{"compound": "monoclinic TaInP₂O₈", "space_group": "C2/m", "method": "WC", "harmonic mean of the directional hole effective masses [m₀]": 2.051}
{"compound": "tetragonal tristrontium aluminate (Sr₃Al₂O₆)", "space_group": "I4/mmm", "system": "-2.4% biaxial strain in the (100) plane", "method": "PBEsol+D3(BJ)", "harmonic mean of the directional hole effective masses [m₀]": 1.049}